Computed values

According to GW (G0W0 from PBE), periclase (MgO) has a calculated lowest direct band-gap energy E_dir of 7.149 eV. When it is measured, the band gap is 8.0 eV (probably optical gap).

According to PBE+SOC, a sheet of TiSSe (on the lattice of ZrSSe) has a calculated lowest direct band-gap energy E_dir of 0.215 eV.